rev-vdW-DF2 predicts that atomic Ir adsorbed on Ir(211) precovered with 7.3 CO per nm² (1.09 nm² cell) (remark: this method missed its lab check on clean surfaces; the layer has a lower arrangement that the search missed) has a formation energy with respect to Ir(s) of 0.84 eV and a change in adsorption energy relative to the clean surface (positive = weaker binding) of 0.31 eV.